Calculations on orthorhombic ordered HgTe0.25S0.75 (Pmn21) with r2SCAN+rVV10 yield a theoretical density of 7.70 g/cm³, a formation energy with respect to competing phases of 46 meV per atom and a cohesive energy of 2.01 eV per atom.
Calculations on hexagonal Cs7 Ir6 La1 O21 (P63/mmc) with PBEsol yield a theoretical density of 7.03 g/cm³ and a formation energy with respect to competing phases of -13 meV per atom.